According to r2SCAN, Mn2TeO6 (Pbcn) has an enthalpy of formation of -1.56 eV per atom.

According to r²SCAN+rVV10, orthorhombic KNO (Imm2) has an enthalpy of formation of -0.80 eV per atom.

At the r²SCAN+rVV10 level, orthorhombic CsSrBi (Pnma) shows an enthalpy of formation of -0.90 eV per atom.

At the HSE06 level, orthorhombic Ag2WO4 (Pnnm) shows an enthalpy of formation of -1.26 eV per atom. In the lab, Ag2WO4 (phase not stated) shows a formation enthalpy of -221.2 kcal/mol (298 K).